First-principles data

r2SCAN run on low-density amorphous structure of InGaZnO4 at 5.24 grams per cubic centimetre, In atom (bonded to 5 O at 2.01 to 2.21 Å), defect-free quenched configuration #2 (remark: such values missed their lab check, which had only other elements; a learned potential made the glass) finished: ¹¹⁵In C_Q = -355 MHz, electric field gradient asymmetry parameter = 0.85